Computed values

- ZnAl₂Te₂Se₂ (C2, no. 5), 300 K: r2SCAN+rVV10 κ_lat 7.1 W m-1 K-1, κL (isotopically pure) 7.3 W m-1 K-1, polycrystalline lattice thermal conductivity (100 nm grain size) 3.7 W m-1 K-1, lattice heat diffusivity 5.0 mm²/s, ρc_v 1.41 MJ/(m³ K), anharmonic linewidth/frequency (heat-capacity-weighted, %) 0.74